1. Cr1 Fr1 Se2, slab cut parallel to the (11-20) plane, with a thickness of about 8 Å, orientation given in the ordered crystal's own axes: HSE06 hybrid DFT conduction band minimum below the vacuum level 2.55 eV
2. (1 0 0)-oriented ordered In0.4Ga0.4Al0.2N surface (C2), 11.1 Å thick: r2SCAN meta-GGA conduction band minimum below the vacuum level 3.65 eV
3. Li2TlAsS4 (I-42m), (100) surface, 13.2 Å film: TM conduction band minimum below the vacuum level 4.18 eV
4. (1 0 0)-oriented K2 Na1 Nb1 Se4 surface (I-42m), 12.0 Å thick: HSE06 hybrid DFT conduction band minimum below the vacuum level 3.68 eV